First-principles data

formula  symmetry  case  theory  remark  result
elimination of neutral H2O from gaseous GaCl2(OH2)⁻ (a loosely bound anionic complex) to form GaCl2⁻  -  -  ωB97M-V//ωB97X-D3(BJ)  not checked against measurements  dissociation energy at 0 K 0.48 eV
CdS  P63mc  I1 stacking fault on (0001), under 2% tensile biaxial strain in the plane  PBEsol on r2SCAN geometries  not checked against measurements  fault energy 6.3 mJ/m²
α-cristobalite SiO2(101) terminated by 4.9 non-geminal single silanol groups per nm²  -  reaction O-SiMe2(NMe2)* + H2O2 → O-SiMe(NMe2)(OMe)* + H2O (oxidant's insertion; following O-H* + SiMe2(NMe2)2 → O-SiMe2(NMe2)* + HNMe2; the grafted Si is bonded to one O of the surface), lateral cell area of 1.63 nm²  transition-state theory on rev-vdW-DF2//r2SCAN+rVV10  not checked against measurements; a structure isn't fully relaxed  log10 of the rate of crossing the barrier in s⁻¹ (from the gas at 1 Torr, per free site, 100 °C) -13.0; log10 of the rate of crossing the barrier in s⁻¹ (from the gas at 1 Torr, per free site, 200 °C) -9.9; log10 of the rate of crossing the barrier in s⁻¹ (from the gas at 1 Torr, per free site, 300 °C) -7.9; log10 of the rate of crossing the barrier in s⁻¹ (from the gas at 1 Torr, per free site, 400 °C) -6.4; log10 of the rate constant of crossing the barrier in s⁻¹ (from the adsorbed state, 100 °C) -9.4; log10 of the rate constant of crossing the barrier in s⁻¹ (from the adsorbed state, 200 °C) -4.7
the gas-phase dissociative ionization e⁻ + TeMeBr → TeMe + Br⁺ + 2 e⁻  -  -  B2GP-PLYP-D3(BJ)//ωB97X-D3(BJ)  not checked against measurements  thermochemical threshold energy at 0 K 13.79 eV
dissociative attachment process e + CH3CHF2 → H⁻ + CH3CF2 in the gas phase  -  parent molecule: 1,1-difluoroethane  ωB97M-V//ωB97X-D3(BJ)  not checked against measurements  thermochemical threshold energy at 0 K 3.51 eV
4-atom Al cluster on the Cu(111) surface  -  no reaction with the surface  RPBE  the same calculation in r2SCAN+rVV10 missed its lab check; a larger cell may hold a lower, longer shape  energy of the heaped or upright form less the flat-lying form 0.50 eV
pristine NiSi(010) in the Pnma setting, where b is the smallest lattice parameter  -  tricarbonyl(trimethylenemethane)ruthenium adsorbed on a full inhibitor layer of (dimethylamino)trimethylsilane (bound by SiMe3(NMe2) → SiC5H14N* + ½ H2; 0.9 per nm²), slab cell with a surface area of 1.13 nm²  transition-state theory on optB88-vdW//r2SCAN+rVV10  not checked against measurements; the slab has a lower form; with estimated vibrations  Arrhenius activation energy of molecular desorption (250 °C) 0.88 eV; log10 of the rate constant of molecular desorption in s⁻¹ (150 °C) 9.2; log10 of the rate constant of molecular desorption in s⁻¹ (250 °C) 11.2; log10 of the rate constant of molecular desorption in s⁻¹ (350 °C) 12.6
inward diffusion of N at the Rh(100) surface  -  1.7 N atoms/nm², from its most stable site up to 2.15 Å deep to that 2.15 to 4.3 Å deep  BEEF-vdW + harmonic transition-state theory on rescaled rev-vdW-DF2 geometries and vibrations  -  log10 of the rate constant in s⁻¹ (200 °C) -6.5; log10 of the rate constant in s⁻¹ (300 °C) -3.1; log10 of the rate constant in s⁻¹ (400 °C) -0.7
α-aluminium trifluoride  R-3c  interstitial O atom  r2SCAN meta-GGA  the guest may have taken a host atom's site  Bader charge of the O atom (defect charge -2) -1.67 e
fluorinated bixbyite In2O3(111), with 3.4 bridging F per nm²  -  etch step *InF + HCl(g) → *InF-Cl + H (on 1 O) (HCl splitting its H-Cl bond), at a site with one In that starts bonded to O at 2.15, O at 2.16, O at 2.20, O at 2.25, O at 2.27 and F at 2.28 Å, 1.78 nm² cell  rev-vdW-DF2//r2SCAN+rVV10  not checked against measurements; other bonds change too; the product isn't quite the equation's  reaction energy (from the separated reactants to the product) -1.20 eV
Sn adatom on porous free-standing graphene lacking one six-atom ring, with 6 in-plane O atoms taking the place of the rim atoms  -  -  HSE06+rVV10 on r2SCAN+rVV10 geometries  the same calculation in r2SCAN+rVV10 missed its lab check  binding energy (at its deepest site, against the free atom, positive if bound) 0.54 eV; energy relative to an adatom on the pristine sheet (at its deepest site) -0.09 eV
dissociation of As(NH2)⁺ into As and NH2⁺ in the gas phase  -  -  ωB97M-V//ωB97X-D3(BJ)  not checked against measurements  dissociation energy at 0 K 6.31 eV
Pt  Fm-3m  free-standing 0.39 nm thick (100) film, 2 atomic layers, 300 K, current along [001]  DFT (PBEsol)  not checked against measurements  ballistic conductance per width 8.55 G₀/nm; ballistic conductance per cross-sectional area 1.69 ×10¹⁵ S/m²; ratio to the bulk's ballistic conductance per area 0.773; ratio to the bulk's conductivity (at the same constant relaxation time) 0.578
gas-phase dissociative ionization e⁻ + AlMe2(OtBu) → AlMe2⁺ + OtBu + 2 e⁻  -  -  B2GP-PLYP-D3(BJ)//ωB97X-D3(BJ)  not checked against measurements  thermochemical threshold energy at 0 K 11.23 eV
single Ag atom on free-standing monolayer 1H-WSe2 with a V_WSe3 vacancy complex (one W and three neighbouring Se, cut from the upper face)  -  -  rev-vdW-DF2 on r2SCAN+rVV10 geometries  not checked against measurements; leaving the opening costs more  barrier to pass through the sheet from where it lands (from above) 0.25 eV; barrier to pass through the sheet from where it lands (from below) 0.16 eV
Al(NMe2)3 adsorbed on amorphous Al2O3 with 7.2 OH per nm²  -  coverage 0.90 per nm², reacted: AlC6H19N3 (with H from the surface, on Al and O)  r2SCAN+rVV10  not checked against measurements; one small patch, and a learned potential made the glass; counts from the monomer, though the vapour can be largely dimers; the surface is metastable, as it has a lower form; other products may be lower  reactive adsorption energy from the gas (negative if exothermic) -3.39 eV
gas-phase dissociation TeHMe → TeMe + H  -  -  B2GP-PLYP-D3(BJ)//ωB97X-D3(BJ)  not checked against measurements  bond dissociation energy at 0 K 2.59 eV
rutile TiO2 with 4 Ga for Ti and 4 Sb for Ti in 8 formula units  -  lowest arrangement found, stress-free, space group P-421m  r2SCAN+rVV10  not checked against measurements  mean bond length of Ga 1.983 Å; shortest bond of Ga 1.969 Å; effective coordination number of Ga 6; largest displacement of Ga from its ideal site 0.04 Å; mean bond length of Sb 1.981 Å; shortest bond of Sb 1.950 Å
hydroxylated MgO(111), with 13.1 bridging OH per nm²  -  band of the O-H stretch of OH bonded to three Mg (12 modes per cell), A_cell = 0.9 nm²  r2SCAN+rVV10  not checked against measurements  infrared intensity (per cell, field normal to the surface) 27 km/mol
layered hexagonal ZnO, held flat  -  epitaxially strained to the (0001) plane of the wurtzite phase at +3% biaxial strain  r2SCAN+rVV10  -  effective coordination number of Zn 3.7; mean bond length of Zn 1.957 Å; effective coordination number of O 3.7; mean bond length of O 1.957 Å
4-atom Ir nucleus on a substrate-free MoS2 monolayer with one S vacancy for every 16 top S sites  -  lowest-energy structure found, unreacted with the surface  DFT (PBEsol)  the same calculation in r2SCAN+rVV10 missed its lab check; each separated part has a vacancy of its own  binding energy per atom against isolated adatoms (positive if bound) 0.20 eV; energy to detach one atom as an isolated adatom 0.54 eV; energy to split into adsorbed clusters of 2 and 2 atoms 1.56 eV
hydrogen interstitial (H_i) in a-In-Ga-Zn-O with In:Ga:Zn = 2:2:1  -  168-atom model no. 4, EF = E_CBM, chemical potential from ½H2  r2SCAN meta-GGA  a learned potential made the glass; not checked against measurements; includes a lasting rearrangement of the glass  formation energy at the most stable site (charge -1, as a hydroxyl beside two trapped electrons) -0.62 eV
an isolated pair of neutral Lu and W atoms  -  lowest electronic state found, classical scattering by the repulsive part of the potential, by centre-of-mass energy  scalar-relativistic PBE0  not checked against measurements  momentum-transfer cross section (at 100 eV) 5.00 Å²; momentum-transfer cross section (at 300 eV) 3.39 Å²; momentum-transfer cross section (at 1000 eV) 2.07 Å²; momentum-transfer cross section (at 3000 eV) 1.24 Å²
trinickel silicide  Pm-3m  O(i) diffusion, O surrounded by 4 Ni and 2 Si at the rate-determining saddle point for three-dimensional diffusion  r2SCAN meta-GGA  -  vibrational energy ħω of O in the fixed host (lower of two modes across the path) 47 meV; vibrational energy ħω of O in the fixed host (higher of two modes across the path) 47 meV